Computed values

1. Na3Ag2AuC6 (C2/m): rev-vdW-DF2 (remark: doubtful: it includes the strain energy of another functional's geometry) ΔH_mix relative to NaAgC2 (P4/mmm) and NaAuC2 (P4/mmm) -2.257 meV per atom